Calculated properties

As measured, F2Fe (amorphous) has a saturation moment per atom of 1.3 μB (film, approximate; saturated at high field, below 21 K, magnetization).
Q: What does r2SCAN0 give for rutile-type F2Fe (uniaxial ε_[001] = +1%, ε⊥ = 0)?
A: The total magnetic moment per atom is 0.00 μ_B/atom.

Q: What does DFT-r2SCAN give for AsLa2N (space group P4/mmm, no. 123) (remark: doubtful: the gap is so narrow that the bands may be crossed or inverted)?
A: The calculated direct band gap is 0.025 eV.

Q: What does PET-MAD-S 1.6 (machine-learned potential) give for As2PbSn (space group P-6m2, no. 187)?
A: The average volume per atom is 30.3 Å³/atom.

Task: estimate the GFN1-xTB (tight binding) result for Ge9Si5 (space group R3m) (remark: without LO-TO splitting).
Answer: highest Γ-point phonon frequency 372 cm⁻¹

Task: estimate the DFT-PBE result for ordered Cd0.25Zn0.75O (space group Pm, no. 6).
Answer: D_calc 5.742 g/cm3, mean NN distance 2.021 Å, a-axis length 5.452 Å, cell length b 3.355 Å, c-axis lattice parameter 5.889 Å and angle between the a and c axes of the conventional cell 90.37 degrees

Task: estimate the BLYP result for wurtzite BP.
Answer: lowest optical-branch frequency at the BZ center (negative for an imaginary mode) 227.6 cm⁻¹

Q: What does DFT-PBEsol give for Rh3Co3Al2 (space group P-6m2)?
A: The D_calc is 8.912 g/cm3, the mean NN distance is 2.569 Å, the a-axis length is 5.293 Å, the c-axis lattice parameter is 4.143 Å and the ⟨dNN⟩ (Rh site, 12-fold coordination) is 2.613 Å.

Task: estimate the DFT-r2SCAN result for Al2AsP (space group P3m1) (P3m1 order with 17% unlike pairs) (remark: doubtful: it includes the strain energy of another functional's geometry).
Answer: heat of formation -0.68 eV per atom

Task: estimate the MACE-MPA-0+D3(BJ) (machine-learned potential) result for AgInO6Ti2 (space group I-42m, no. 121).
Answer: lowest optical-branch frequency at the BZ center (negative for an imaginary mode) -192.7 cm⁻¹

Task: estimate the DFT-PBE result for Ag3K2Na3Se4 (space group Cm, no. 8).
Answer: heat of formation -0.75 eV per atom

Q: What does SevenNet-0 (machine-learned potential) give for GeHf3O8 (space group Cm, no. 8)?
A: The average volume per atom is 13.4 Å³/atom.

Q: What does DFT-PBEsol give for ordered Hf0.5Ti0.5Mo (space group P2/m, no. 10) (under 6 GPa)?
A: The average volume per atom is 16.1 Å³/atom.